r²SCAN predicts that a neutral S monovacancy (V(S)) in In3LaS6 (space group P2_1/m, #11) (at the S-rich extreme) has a formation energy of 1.94 eV.

r²SCAN gives a neutral N monovacancy (V(N)) in Zn3Nb3N (space group Fd-3m, #227) (at the N-rich extreme) a formation energy of 3.64 eV.

r²SCAN predicts that a neutral Sr monovacancy (V(Sr)) in Sn3PdSr (space group I4mm, #107) (at the Sr-rich extreme) has a formation energy of 2.87 eV.

r²SCAN predicts that a neutral N monovacancy (V(N)) in EuBN (space group Cmcm, #63) (at the N-rich extreme) has a formation energy of 3.27 eV.

r²SCAN gives a neutral Fe monovacancy (V(Fe)) in diiron silicide (space group P-3m1, #164) (at the Fe-rich extreme) a formation energy of 0.86 eV.

r²SCAN+rVV10 predicts that a neutral Te monovacancy (V(Te)) in Sn3Bi2Te6 (space group R-3m, #166) (at the Te-rich extreme) has a formation energy of 1.76 eV.

r²SCAN+rVV10 gives a neutral Cd monovacancy (V(Cd)) in SnCdAg2Te4 (space group I-4, #82) (at the Cd-rich extreme) a formation energy of 1.63 eV.

r²SCAN predicts that a neutral Mn monovacancy (V(Mn)) in Ga3Fe3Mn2 (space group Cm, #8) (at the Mn-rich extreme) has a formation energy of 1.01 eV.

r²SCAN+rVV10 predicts that a neutral Ag monovacancy (V(Ag)) in Ag2BaTe2 (space group Pnma, #62) (at the Ag-rich extreme) has a formation energy of 0.27 eV.

r²SCANh predicts that a neutral I monovacancy (V(I)) in AuRb4I3 (space group Cmmm, #65) (at the I-rich extreme) has a formation energy of 3.74 eV.

r²SCAN predicts that a neutral Cd vacancy in PrCd3P3 (space group P63/mmc) (Cd-rich) has a formation energy of 1.26 eV.

r²SCAN gives a neutral Ag vacancy in Ag2HgGeTe2S2 (space group C2) (Ag-rich) a formation energy of 0.47 eV.

r²SCAN gives a neutral S monovacancy (V(S)) in BeCu2GeS4 (space group I-42m, #121) (at the S-rich extreme) a formation energy of 2.29 eV.

HSE predicts that a neutral Te monovacancy (V(Te)) in InMgCuTe3 (space group Cm, #8) (at the Te-rich extreme) has a formation energy of 2.18 eV.

r²SCAN predicts that a neutral O vacancy in TiSn9O20 (space group C2/m) (O-rich) has a formation energy of 4.35 eV.

r²SCAN+rVV10 predicts that a neutral Cd monovacancy (V(Cd)) in ZnCdMg2Se4 (space group I-42m, #121) (at the Cd-rich extreme) has a formation energy of 4.21 eV.

HSE gives a neutral Te monovacancy (V(Te)) in GaInCuAgTe4 (space group I-4, #82) (at the Te-rich extreme) a formation energy of 2.40 eV.

r²SCAN gives a neutral Cu monovacancy (V(Cu)) in PdCuS2 (space group C2/m, #12) (at the Cu-rich extreme) a formation energy of 0.25 eV.

r²SCAN+U gives a neutral O vacancy in NiSnO3 (space group R-3) (O-rich) a formation energy of 4.39 eV.

r²SCAN+U predicts that a neutral Si monovacancy (v(Si)) in VLiSiO4 (space group Cmcm, #63) (at the Si-rich extreme) has a formation energy of 6.43 eV.

r²SCAN gives a neutral O monovacancy (V(O)) in Pb3GeO5 (space group P2_1, #4) (at the O-rich extreme) a formation energy of 3.31 eV.

r²SCAN+rVV10 predicts that a neutral S vacancy in Cu2GeTe2S (space group Cc) (S-rich) has a formation energy of 2.19 eV.

r²SCAN+U gives a neutral Ni monovacancy (V(Ni)) in trinickel tellurate (space group R3, #146) (at the Ni-rich extreme) a formation energy of 4.46 eV.

r²SCAN predicts that a neutral Se vacancy in HgCdOSe (space group Pca21) (Se-rich) has a formation energy of 1.37 eV.